Calculated properties

4H-silicon carbide, silicon–carbon defect pair (Si_C–C_i), 4H polytype, charge 0, C1 symmetry, local vibrational mode: the 3rd highest of 3, mostly of atoms other than the defect's C, in a phonon gap by HSE06 at r2SCAN's lattice (remark: its lab check passed, but had no case like this) -> harmonic wavenumber 671 cm-1
Ni substituting for one Ta atom at a depth of 1.2 Å in Si-terminated TaSi2(10-12) by BEEF-vdW on rescaled rev-vdW-DF2 geometries (remark: the same calculation in rev-vdW-DF2 missed its lab check on pure metals) -> substitution energy (Ni taken from ferromagnetic solid Ni, Ta returned to solid Ta) 0.85 eV, segregation energy (from the like site 4.2 Å deep, negative if this site is favored) -1.51 eV
bixbyite indium oxide, fluorine–nitrogen defect pair (F_O–N_O), charge 0, C1 symmetry by HSE06 at r2SCAN's lattice -> mean distance from N to 4 In neighbours (for the defect's N) 2.135 Å, mean distance from F to 3 In neighbours (for the defect's F) 2.271 Å
amorphous In-Ga-Zn oxide (In:Ga:Zn = 4:1:1), O atom (bonded to 3 In and 1 Zn at 2.03 to 2.33 Å), defect-free, quenched sample 4 by LAK on r2SCAN geometries (remark: such values missed their lab check; a learned potential made the glass) -> quadrupole coupling C_Q of ¹⁷O 1.73 MHz